DFT results

optB88-vdW//rev-vdW-DF2 gives the reaction Cu(acac)2* + O* → Cu(acac)* + CH3C(O)2CHC(CH3)O* on Cu(111) (acac: acetylacetonate) (remark: this method puts whole depositions too far uphill) a reaction energy (each species adsorbed separately) of 0.35 eV. PBE0-D3(BJ)/SMD//B3LYP-D4 gives the breaking of the Si-N bond of the SiN_x model cluster SiF$_{3}$-NH$_{2}$ by the HF/H$_{3}$O⁺ pair in water (with 3 extra water molecules treated explicitly, 1 mol L⁻¹ preassembled etchant, via an associative pathway) (remark: this method missed its lab check) a Gibbs energy of the reactant complex relative to the separated reactants (25 °C) of 35.0 kJ/mol, a Gibbs energy of the first transition state relative to the separated reactants (Si-F forms and 2 H transfers, 25 °C) of 39.8 kJ/mol, a Gibbs energy of the first intermediate relative to the separated reactants (adduct, 25 °C) of -50.4 kJ/mol, a Gibbs energy of the second transition state relative to the separated reactants (Si-O forms, 25 °C) of -43.3 kJ/mol, a Gibbs energy of the second intermediate relative to the separated reactants (adduct, 25 °C) of -60.6 kJ/mol and a Gibbs energy of the third transition state relative to the separated reactants (Si-N breaks and 2 H transfers, 25 °C) of 15.1 kJ/mol. r²SCAN+rVV10 gives Co_5 cluster on the clean TiN(100) surface (most stable three-dimensional or standing geometry) a shortest Co-Co distance within the cluster of 2.28 Å, a shortest distance to a surface N atom of 1.87 Å, a net Bader charge on the cluster of -0.23 e, a net Hirshfeld spin moment on the cluster of 9.4 μB and an adhesion energy against the free cluster frozen in this shape (positive if bound) of 7.34 eV. DFT-PBEsol gives the band of the antisymmetric deformation of CH3 bonded to Si (6 modes per cell) at the reacting site after the step N-H* + SiMe3Cl → N-SiMe3* + HCl on β-Si$_{3}$N$_{4}$(0001) covered with NH$_{2}$ (6.0 nm⁻²) and NH (6.0 nm⁻²) (1.5 nm² surface cell) (remark: not checked against measurements; the product may have lower forms; rough, from few k-points) an infrared intensity (per cell, summed over both in-plane directions) of 13 km/mol. HSE06 + a hydrogenic model with r²SCAN's band mass gives I on Se's site in γ-InSe (R3m) (on the 3a site with 3 In neighbours at a mean 2.65 Å) (remark: this method missed its lab check) a transition level above valence band (+1/0) of 1.14 eV and a transition level below conduction band (+1/0) of 0.02 eV. r²SCAN+rVV10 gives Li/V co-substituted wurtzite AlN with cation-site fractions of 4.17% Li and 4.17% V (fully relaxed, single Al$_{44}$Li$_{2}$V$_{2}$N$_{48}$ SQS, single domain) (remark: not checked against measurements) a piezoelectric constant e33 of 1.62 C/m², a piezoelectric constant e31 of -0.57 C/m², a piezoelectric constant e15 of -0.27 C/m² and a piezoelectric constant e31,f of a clamped film of -1.08 C/m². DFT-r2SCAN gives an O atom (bonded to 4 In; 3.38 Å from the defect) at an O vacancy holding two H (charge +2; as one H on metal and a hydroxyl; the missing O was bonded to 4 In; nearest metals In at 2.0 Å, In at 2.3 Å, In at 2.4 Å, In at 3.0 Å and In at 3.7 Å) in In$_{2}$O$_{3}$ (amorphous) (remark: not checked against measurements; a learned potential made the glass; without the cell's charged background, about 0.2 eV higher per unit of positive charge; with the core hole its sign may differ) an initial-state O 1s binding-energy shift (relative to its element's mean in the defect-free film) of 0.28 eV and an initial-state O 1s binding-energy shift (relative to the same atom without the defect) of -0.01 eV. DFT-HSE06 gives a Si dangling bond (backed by one Ge, one O and one Si) with added OH near the interface of HfO2/SiO2 on Si0.5Ge0.5(001) strained to Si (0.6 Å beneath interface 1 in Si$_{0.5}$Ge$_{0.5}$, upper (001) Si$_{0.5}$Ge$_{0.5}$–SiO$_{2}$ interface) (remark: one site in one model; the site was built around H, so may be tight; a lower structure may be missing; not checked against measurements) a passivation reaction energy (negative if exothermic) exchanging atoms with O2 molecules and H2 molecules (Fermi level at mid-gap of Si0.5Ge0.5) of -4.46 eV and a passivation reaction energy (negative if exothermic) from H2O, releasing 1/2 H2 (Fermi level at mid-gap of Si0.5Ge0.5) of -1.84 eV. ωB97M-V/C-PCM//B3LYP-D4 gives the breaking of the Si-O bond in a cluster model of SiO$_{2}$, Si(OSiH$_{3}$)$_{3}$-OH, on reaction with NH$_{3}$ in the aqueous phase (plus 3 explicit H2O, etchant conc. 1 M, proceeding associatively) (remark: this method missed its lab check) a Gibbs energy of the reactant complex relative to the separated reactants (25 °C) of 20.2 kJ/mol, a Gibbs energy of the first transition state relative to the separated reactants (Si-N forms, 25 °C) of 55.6 kJ/mol, a Gibbs energy of the first intermediate relative to the separated reactants (adduct, 25 °C) of 51.9 kJ/mol, a Gibbs energy of the second transition state relative to the separated reactants (Si-O forms, 25 °C) of 86.5 kJ/mol, a Gibbs energy of the second intermediate relative to the separated reactants (adduct, 25 °C) of 79.3 kJ/mol and a Gibbs energy of the third transition state relative to the separated reactants (3 H transfers, 25 °C) of 110.0 kJ/mol. PBE0-D3(BJ)/SMD//B3LYP-D4 with no outer waters predicts that the aqueous conversion of [Ta(SO3)(OH)3(H2O)] (distorted octahedral, singlet, ligand bound by 2 O) to [Ta(HSO3)(OH)4(H2O)] (octahedral, singlet, ligand bound by 1 O, protonated at O) (balanced by liquid water; ligand, in any protonation state: sulfite) (remark: not checked against measurements) has a standard Gibbs energy change at 25 °C of 17.8 kJ/mol. ωB97M-V/SMD//B3LYP-D4 with no outer waters gives [Ru(C$_{2}$H$_{4}$NO$_{2}$)(OH)(H$_{2}$O)$_{3}$]⁺(aq) (octahedral, doublet, ligand bound by 1 amine N and 1 carboxyl O; ligand, in any protonation state: glycinate) a HOMO energy of -9.193 eV, a LUMO energy (may be a diffuse state) of -0.400 eV, a continuum solvation energy of -438.5 kJ/mol and a dipole moment (about the center of mass) of 18.75 D. DFT-HSE06 gives the P-N pair ($\mathrm{P_{C}}$–$\mathrm{N_{C}}$) in 4H-SiC (4H polytype, charge +1, spin 1/2, on the hexagonal site of C and the hexagonal site of C, about C1 symmetry, nucleus: Si with 2 C at 1.85 Å, 1 N at 1.88 Å and 1 P at 2.20 Å, with the most spin) (remark: sensitive to the k-mesh; the isotropic part lacks core polarization) an isotropic ²⁹Si hyperfine coupling a of -93.4 MHz and an axial ²⁹Si hyperfine coupling b (A∥ = a + 2b) of -24.7 MHz. HSE06-D3(BJ)//r²SCAN+rVV10 predicts that the reaction N-H* + MgCp2 → N-Mg(C5H5)* + CpH (first ligand exchange) on Si(100)-(2×1), with one NH2 and one H on each dimer, and every NH2 on the same side of the row (1.18 nm² cell) (remark: its k-points omit Γ, so the gap may be too wide) has a lowest unoccupied level of the slab (after the step, with any gaseous product gone, relative to vacuum) of -3.23 eV. r²SCAN-D4//ωB97X-D3(BJ) gives dissociative electron attachment to gas-phase Hf(SiCl$_{3}$)Cl$_{3}$ yielding Cl⁻ and Hf(SiCl$_{3}$)Cl$_{2}$ (remark: not checked against measurements) a thermochemical threshold energy at 0 K of 1.90 eV. r²SCAN+rVV10 predicts that a ZrO$_{2}$(100) thin-film capacitor (tetragonal P42/nmc polymorph) with Ti-terminated TiN(111) electrodes at zero bias (short circuit) (8 cation planes thick, clamped to the polar phase's lattice, pseudocubic indices, fourfold axis in the plane along the polar phase's long axis, rock-salt TiN strained to fit the film, abrupt single-domain model, at the wider of its two interfaces) (remark: not checked against measurements) has a distance from the film's outermost cations to the electrode's first plane of 2.66 Å, a buckling of the electrode's first plane of 0.17 Å, a Bader charge of the nearer half of the electrode of 5.83 e/nm², a mean Bader charge of the film's outermost O of -1.41 e and a greatest height of the film's O beyond its outermost cations of 1.51 Å. HSE06 on r²SCAN geometries predicts that the I1-type BSF on (0001) in ZnO (P6$_{3}$mc) (ε$_{zz}$ = −3% (z ∥ plane normal), enthalpy at the corresponding fixed σ$_{zz}$) has a step in an electron's potential energy across the fault (going towards the cation face) of -0.128 eV. PBE0-D3(BJ)//ωB97X-D3(BJ) gives the gas-phase dissociative electron attachment e⁻ + Ni(CO)2(py) → Ni(CO)(py)⁻ + CO (py: pyridine) (remark: not checked against measurements; the double hybrid and the other functionals disagree) a thermochemical threshold energy at 0 K of 0.58 eV. DFT-r2SCAN gives diffusion of the Si self-interstitial along the Σ5 (210)[001] symmetric tilt grain boundary in fluorite NiSi2 (remark: not checked against measurements; the defect's lowest form includes an antisite, and might come apart) a migration barrier in the easiest direction minus the bulk's of -0.57 eV and a migration barrier in the easiest direction minus the bulk's, plus the segregation energy of -4.45 eV. ωB97M-V//ωB97X-D3(BJ) predicts that gaseous ZnH(CF3) (name: hydrido(trifluoromethyl)zinc) has a Zn 4s share of the extra electron's orbital in the relaxed anion of 36 %, a H 1s share of the extra electron's orbital in the relaxed anion of 16 %, a C 2p share of the extra electron's orbital in the relaxed anion of 6 %, a C 2s share of the extra electron's orbital in the relaxed anion of 5 %, a share of the extra electron's orbital in the relaxed anion that lies outside the free atoms' occupied shells of 36 % and a root-mean-square radius of the extra electron's orbital in the relaxed anion of 2.1 Å. HSE06 on r²SCAN geometries predicts that a Zn atom (bonded to 4 O; 2.54 Å from the defect) at an O vacancy (charge +2; the missing O was bonded to 1 In and 3 Zn; nearest metals Zn at 1.9 Å, Zn at 2.1 Å, In at 2.2 Å, Zn at 2.5 Å and Zn at 3.6 Å) in a-InGaZnO (In:Ga:Zn = 1:1:4) (remark: such values missed their lab check; a learned potential made the glass) has a quadrupole coupling C_Q of ⁶⁷Zn of 29.2 MHz. r²SCAN-D4//ωB97X-D3(BJ) gives the gas-phase dissociative ionization e⁻ + SiH2=NH → SiHNH⁺ (rearranged) + H + 2 e⁻ (parent molecule: silanimine) (remark: not checked against measurements) a thermochemical threshold energy at 0 K of 9.60 eV. DFT (LDA) gives wurtzite GaN containing 33.3 at.% scandium relative to total cations ((0001) film, equibiaxial strain 0%, one SQS realization, cell contents Ga$_{32}$Sc$_{16}$N$_{48}$) (remark: not checked against measurements) a static permittivity perpendicular to c (at fixed strain) of 10.95 and a static permittivity along c (at fixed strain) of 13.53. DFT-PBEsol predicts that the band of the symmetric C-H stretch of CH3 bonded to Ga (2 modes per cell) at the reacting site after the step O-H* + GaMe3 → O-GaMe2* + CH4 on α-cristobalite SiO$_{2}$(101) with a single-silanol density of 4.9 nm⁻² (1.6 nm² surface cell) (remark: such values missed their lab check in r2SCAN+rVV10; the product may have lower forms) has a harmonic wavenumber (intensity-weighted mean) of 2961 cm-1. transition-state theory with Eckart tunneling on ωB97M-V//ωB97X-D3(BJ) gives the gas-phase oxidative addition of SiH$_{2}$Cl$_{2}$ to CuCl to form CuH(SiHCl$_{2}$)Cl (remark: this method missed its lab check on rates; part of the path wasn't followed, so the barrier may be higher; needs a change of spin, so may be far slower; may be far slower at low pressure; a path in another spin may be far faster) a log10 of the reaction probability per collision (100 °C, triplet path, high-pressure limit) of -41.4, a log10 of the reaction probability per collision (200 °C, triplet path, high-pressure limit) of -33.5, a log10 of the reaction probability per collision (300 °C, triplet path, high-pressure limit) of -28.4 and a log10 of the reaction probability per collision (400 °C, triplet path, high-pressure limit) of -24.7.